•Ge≡O3 defect near the GeO2/Ge(111) interface, within non-crystalline GeO2, 5.9 Å from interface no. 2 | HSE06 (remark: one site in one model; this method missed its lab check) | isotropic part of the 73Ge hyperfine tensor at the atom with the largest spin, charge state 0 -643.5 MHz